First-principles data

With r2SCAN+rVV10, we obtain for an inhibitor layer of pyridine (bound by pyridine → C5H4N* + ½ H2) on bare Cu(111) (1.48 nm² cell) (remark: this method missed its lab check on layers' densities and losses; the full layer is unfavourable at 200 °C and 100 Pa) a reaction energy per added molecule from 4 to 4.7 per nm² of -0.08 eV and a reaction energy per added molecule from 4.7 to 5.4 per nm² of 0.88 eV.